Crystal & Case & Theory & Remark & Result \\
\hline
freestanding HfO2 membrane with (112) faces and 8 cation layers, derived from the tetragonal P42/nmc polymorph & orientation given for a 3.6 × 3.6 × 5.2 Å bulk cell, each surface carrying 1 adsorbed HF per 36 Å² & r2SCAN on r2SCAN+rVV10 geometries & not checked against measurements; the bare film is only metastable; it may have no barrier to the lower form; only metastable & binding energy per adsorbed HF relative to the pristine film (negative for favorable binding) -3.183 eV \\
isolated slab with 8 metal-atom layers built from bulk ferroelectric Pca21 ZrO2 in the (011) orientation & bulk P along [001], 3 surface oxygen per face per 38 Å² cell replaced, each by 2 fluorine atoms & r2SCAN on r2SCAN+rVV10 geometries & not checked against measurements; includes the effect of the field from its faces' net charge; the bare film is only metastable & reaction energy relative to the bare film per O replaced by 2 F, consuming HF and releasing H2O (negative if favorable) -2.094 eV \\
isolated slab with 3 metal-atom layers built from bulk ferroelectric Pca21 Hf0.5Zr0.5O2 in the (001) orientation & (1×2) slab polarized along c, alternating planes of hafnium and zirconium, 1 O²⁻ per 53 Å² cell taken from the negative face and placed on the positive face & LDA on r2SCAN+rVV10 geometries & not checked against measurements; the bare film is only metastable; it may have no barrier to the lower form; only metastable & surface charge-pair formation energy E_f with respect to the clean film (per pair, negative when favoured) -1.927 eV \\